* beta-trisilicon tetranitride (P6$_{3}$/m), Ta$_\text{i}$ center, charge +2, spin 3/2, about S6 symmetry, nucleus: Ta with 6 N at 2.37 Å, part of the defect and with the most spin: r²SCAN on HSE06 geometries (remark: transition-metal guests' couplings missed their lab check; the orbital term is left out, and may be large; the isotropic part lacks core polarization; in a test radical the isotropic part was over 25% off the all-electron value) axial component b of the ¹⁸¹Ta hyperfine tensor (A∥ = A$_{iso}$ + 2b) -4.48 MHz
* monoclinic hafnium(IV) oxide, Ta$_\text{i}$ center, charge +2, spin 1/2, about C1 symmetry, nucleus: Ta with 7 O at 2.07 to 2.39 Å and 2 Hf at 2.54 to 2.76 Å, part of the defect and with the most spin: r²SCAN on HSE06 geometries (remark: transition-metal guests' couplings missed their lab check; the orbital term is left out, and may be large; the isotropic part lacks core polarization; in a test radical the isotropic part was over 25% off the all-electron value) axial component b of the ¹⁸¹Ta hyperfine tensor (A∥ = A$_{iso}$ + 2b) 58.3 MHz